Simulation summary

Within transition-state theory on HSE06-D3(BJ)//r2SCAN+rVV10, the etch step (*Si)2GeCl2 + HCl(g) → (*Si)GeCl3 + *SiH (HCl breaking the Ge-Si back bond; once the site has reacted with 1 Cl2; Ge in place of the reacting Si atom) on Si(100)-(2×1), with one Cl on each dimer atom (1.18 nm² cell) (remark: r2SCAN+rVV10 missed its lab check on barriers; a lower path may exist; includes the strain of a crowded layer) is found to have a log10(rate/s⁻¹) per free site, from the gas at 1 Torr and 25 °C of -21.5, a log10(rate/s⁻¹) per free site, from the gas at 1 Torr and 250 °C of -11.2, a log10(rate/s⁻¹) per free site, from the gas at 1 Torr and 600 °C of -5.6, a log10 of the surface reaction rate constant in s⁻¹ at 25 °C, from the adsorbed state of -16.9, a log10 of the surface reaction rate constant in s⁻¹ at 250 °C, from the adsorbed state of -4.9 and a log10 of the surface reaction rate constant in s⁻¹ at 600 °C, from the adsorbed state of 1.4.